Computed values

At the ωB97X-D3(BJ) level, gaseous SbH2Br (name: bromodihydridoantimony) shows a ZPE of 0.398 eV.

At the HSE06 ΔSCF on r2SCAN geometries level, an O atom (of a hydroxyl; neighbours Ga at 1.91 Å (which has 5 O), In at 2.32 Å (6 O); H at 0.973 Å; 0.97 Å from the defect) at interstitial H (charge +1; as a hydroxyl; nearest metals Ga at 2.4 Å, In at 2.7 Å, Ga at 2.8 Å, Ga at 3.0 Å and In at 3.2 Å) in a-InGaO (In:Ga = 2:1) (remark: a learned potential made the glass; without the cell's charged background, about 0.2 eV higher per unit of positive charge) shows an oxygen 1s core-level binding energy minus its mean value in the film without defects of 1.20 eV.

At the transition-state theory on rev-vdW-DF2//r2SCAN+rVV10 (no better than guessing on published processes) level, the initial uptake of (2,4-dimethylpentadienyl)(ethylcyclopentadienyl)ruthenium after the inhibitor trimethoxy(propyl)silane (100 Pa; a layer with a one-molecule gap in each cell wherever it stays) on clean Ru(0001) surface versus an a-SiO2 surface with 4.1 OH groups per nm² (partial pressure of the precursor: 10 Pa) (remark: this method missed its lab check on sticking probabilities; first steps on ideal surfaces, not a film's selectivity; one patch of a glass that a learned potential made; the limits are for a further step that takes 1 s or no time; the slab has a lower form; this approach missed its lab check on selectivity; uptake on SiO2 is rough) shows a lower bound on log10(r_uptake on Ru(0001) / r_uptake on SiO2) at 150 °C of 0.1 and an upper end of the range of log10(rate on Ru(0001) / rate on SiO2) for uptake at 150 °C of 9.6.

According to RPBE//rev-vdW-DF2, MoH2Cp2 adsorbed on Mo/N-terminated β-Mo2N(001) (remark: the same calculation in rev-vdW-DF2 missed its lab check) has a binding energy to the surface (negative if bound) of -1.31 eV and a formation energy, ΔE_form, using solid Mo, CH4 gas and H2 gas as references of 11.81 eV.

According to GGA-PBEsol, Na_i migration in CuAu-I ordered InGaAs2 (an ordered alloy, path: the lowest for long-range travel within one plane, charge +1) (remark: a rival form or path lies close; not checked against measurements) has a ΔVm (> 0 if the migration barrier rises under compression) of 3.2 Å^3, a strain derivative of the migration barrier for biaxial strain in the (001) plane (tensile positive) of -8 meV/%, a lowest slope of migration energy versus tensile strain among orientations, uniaxial stress along [100] (tetragonal axes) of -31 meV/% and a largest (most positive) strain coefficient of the migration barrier over all orientations, uniaxial tension along tetragonal [100] of 24 meV/%.

According to DD-r2SCAN, an Ag-on-Si substitution (Ag_Si) in 4H-SiC (P63mc) (most stable configuration of each charge state) (remark: not checked against measurements) has a charge-state +1 relaxation volume, Fermi level pinned to the valence band edge of 8.2 Å^3, a relaxation volume at charge +1, Fermi level at the bottom of the conduction band of 8.7 Å^3, a strain derivative of the defect formation energy, dE_f/dε, for biaxial tension in the (001) plane, q = +1, EF at the VBM of -222 meV/%, a strain derivative of the defect formation energy for uniaxial stress along [100] (tensile strain positive), charge state +1, EF at the VBM, minimum over defect orientations of -130 meV/% and a strain coefficient of the formation energy (tension positive) for uniaxial loading along [100] with free lateral relaxation, most positive over orientations, charge +1, Fermi level at EV of -67 meV/%.

At the PBE0-D3(BJ) level, gaseous Hf(NMe2)4(CO) shows a shortest Hf-N distance, centre to ligand of 2.045 Å, a maximum centre–ligand Hf–N bond distance of 2.059 Å, a r(Hf-C) between the central atom and the ligand of 2.548 Å, a partial charge on the central Hf from IAO population analysis of 1.30 e and a Bader partial charge on the Hf centre of 2.46 e.

At the r2SCAN+rVV10 level, a short-circuited Cr(001)/PbTiO3(001)/Cr(001) capacitor with a tetragonal P4mm film (PbO-terminated film of 17 cation planes, bcc Cr electrodes coherently strained to the film, sharp interfaces, monodomain) (remark: this method missed its lab check; carriers spilled into the film in r2SCAN+rVV10, so barriers and fields reflect a pinned band edge, not the interface; includes any change in the interface's bonding) shows an electron barrier with polarization pointing away from the electrode minus that with it pointing toward the electrode of -0.17 eV, an n-type SBH difference between polarization states (away from minus toward the electrode, scaled to large film thickness) of -0.16 eV and an effective interfacial screening length of -0.008 Å.

According to r2SCAN+rVV10, a freestanding (101)-oriented HfO2 thin film 8 cation layers thick, cut from the ferroelectric orthorhombic Pca2_1 phase (c as polar axis, positive polar surface functionalized with NH2⁻ and negative one with H⁺, areal density 1 per 36 Å² each) (remark: not checked against measurements) has a cation-plane spacing d(7–8), numbered inwards from the face at the positive end of the polarisation of 1.615 Å.

At the optB88-vdW//rev-vdW-DF2 level, atomic F on Ir(111) (remark: the same calculation in rev-vdW-DF2 missed its lab check on binding energies) shows a harmonic free energy of adsorption at 10 Pa and 200 °C of -2.62 eV, a harmonic free energy of adsorption at 10 Pa and 300 °C of -2.42 eV and a harmonic free energy of adsorption at 10 Pa and 400 °C of -2.22 eV.

According to r2SCAN-D4/SMD//B3LYP-D4, the aqueous cleavage of the Si-C bond of Si(CH2SiH3)(OH)2-CH2SiH3 (a cluster model of SiC or SiCO) by water (helped by H2PO4⁻) (1 M etchant, +3 explicit H2O, dissociative route) (remark: this method missed its lab check) has a Gibbs free energy of the reactant complex relative to the separated reactants at 25 °C of 6.6 kJ/mol, a Gibbs energy of the first transition state relative to the separated reactants (Si-C breaks and 2 H transfers, 25 °C) of 133.5 kJ/mol, a relative Gibbs free energy of the intermediate at 25 °C (bond broken and not replaced, separated reactants = 0) of 93.6 kJ/mol and a relative free energy of the product complex (PC) at 25 °C, with the sum of the isolated reactants set to zero of -80.9 kJ/mol.

At the r2SCAN-D4/SMD//B3LYP-D4 level, the aqueous cleavage of the Ge-Cl bond of Ge(OH)3-Cl by H2O2 (keeping its O-O bond) (3 further explicit waters, etchant at 1 mol/L, associative path) (remark: this method missed its lab check) shows a Gibbs free energy of the reactant complex relative to the separated reactants at 25 °C of 10.2 kJ/mol, a relative Gibbs energy of TS1 (Ge-O bond forming and H transfer, 25 °C, separated reactants taken as zero) of 24.9 kJ/mol, a free energy of the adduct intermediate relative to the isolated reactants at 25 °C of 18.9 kJ/mol, a G(TS2) − G(separated reactants) for the Ge–Cl bond-breaking step at 25 °C of 34.1 kJ/mol and a relative free energy of the product complex (PC) at 25 °C, with the sum of the isolated reactants set to zero of 20.1 kJ/mol.

At the LAK on r2SCAN geometries level, an O atom (neighbours Ga at 1.83 Å (which has 3 O), In at 2.11 Å (6 O), In at 2.14 Å (4 O); 2.7 Å from the defect) at an O vacancy holding one H (charge 0; as H on metal; the missing O was bonded to 1 In, 1 Ga and 2 Zn; nearest metals In at 1.7 Å, In at 2.2 Å, In at 2.3 Å, Zn at 2.9 Å and Ga at 3.4 Å) in a-InGaZnO (In:Ga:Zn = 4:2:3) (remark: not checked against measurements; a learned potential made the glass; this form is never the stable one in HSE06) shows an isotropic ¹⁷O hyperfine constant a_iso of -35.6 MHz, a ¹⁷O hyperfine principal value (smallest in magnitude) of -28.1 MHz, an intermediate-magnitude principal value of the ¹⁷O hyperfine tensor of -28.3 MHz and a principal ¹⁷O hyperfine coupling constant of largest magnitude of -50.3 MHz.

According to ωB97M-V without VV10//ωB97X-D3(BJ), gaseous Pt(PF3)3 (name: tris(trifluorophosphine)platinum) has a dipole moment μ of 0.01 D.

According to PBE0-D3(BJ)//ωB97X-D3(BJ), the gas-phase dissociative ionization e⁻ + TiCl2(NEtMe) → TiCl(NEtMe)⁺ + Cl + 2 e⁻ (remark: not checked against measurements) has a thermodynamic energy threshold E_thr at 0 K of 11.12 eV.

According to RPBE//rev-vdW-DF2, the reaction Ir(CH2CHCH2)(CH2CHCH)* → Ir(CH2CHCH2)* + CH2CHCH* on Si-terminated IrSi(011) (axes b < a < c) (remark: the barrier may be too low, as DFT didn't follow the whole path) has an activation energy from the adsorbed reactant of 0.28 eV.

According to r2SCAN meta-GGA, a Ga atom (bonded to 4 O at 1.80 to 1.86 Å) in a-InGaZnO (In:Ga:Zn = 1:3:2) (pristine, quenched model 5) (remark: such values missed their lab check; a learned potential made the glass) has a ⁷¹Ga NMR quadrupolar coupling parameter C_Q of -13.5 MHz and a quadrupolar asymmetry of 0.86.

According to B2GP-PLYP-D3(BJ)//ωB97X-D3(BJ), gas-phase dissociative electron capture by [GeH2(thf)] producing H⁻ and neutral [GeH(thf)] (thf: tetrahydrofuran) (remark: not checked against measurements) has a thermodynamic energy threshold E_thr at 0 K of 2.43 eV.

At the r2SCAN meta-GGA level, V_In in ZnInGaO4 (R3m) (ordered structure, -3 charge state) (remark: a lower structure may have been missed; this charge state may not be the stable one) shows a radial distance r from the vacancy site to each of the 3 nearest O atoms of 2.45 Å and a distance of the 4th through 6th closest oxygen atoms from the vacancy center of 2.49 Å.

According to DD-PBE0 on HSE06 geometries, a substitutional Ge dopant neighboring an interstitial N atom (Ge_Si–N_i) in Si (charge 0, spin 1/2, about Cs symmetry, nucleus: Si with 4 Si at 2.37 to 2.46 Å, 3.31 Å from the atom with the most spin) has a Voronoi spin population of the atom of 0.051 electrons.

At the RPBE on r2SCAN geometries level, a Cu-on-C substitution (Cu_C) in MoC (P-6m2) (chemical potentials bounded by the elemental phases or spontaneous vacancy formation, competing compounds not considered) (remark: not checked against measurements) shows an E_sol(Cu), Mo-rich, μ_Cu = E_bulk(Cu) of 5.08 eV and an E_sol(Cu), C-rich, μ_Cu = E_bulk(Cu) of 5.45 eV.

According to ωB97X-D3(BJ), gaseous Sc(MeCp)3 has a μ of 0.89 D.

At the scalar-relativistic r2SCAN level, an isolated pair of neutral Fe and Cs atoms (lowest electronic state found, spin-unrestricted) shows a 2M_S at R = 2.2 Å of 3, a 2M_S at R = 2.4 Å of 3 and a 2M_S at R = 2.6 Å of 3.

At the HSE06 hybrid DFT level, interstitial H in amorphous In-Ga oxide (In:Ga = 1:2) (180-atom sample no. 2, Fermi level at the conduction band minimum, against ½H2) (remark: a learned potential made the glass; not checked against measurements) shows a site-minimum formation energy, charge +1 of -0.76 eV, a ΔEf(q = -1) at the lowest-energy site, with q = -1 limited to the hydride of 0.78 eV and a formation energy at the energetically preferred site for a hydroxyl beside a pair of trapped electrons, net charge -1 of -0.14 eV.